Simulation summary

Q: What does r2SCAN meta-GGA give for the a-HfSiO4–AuPt interface (remark: a learned potential made the glass; this method failed a lab check: effective work function on HfO₂)?
A: The metal gate effective work function is 5.34 eV.

Task: estimate the r2SCAN+rVV10 result for VTc(110) [Pm-3m] on a ZnGa2O4(110) [Fd-3m] substrate (remark: this method failed a lab check: work of separation).
Answer: work of interfacial separation 2.59 J m-2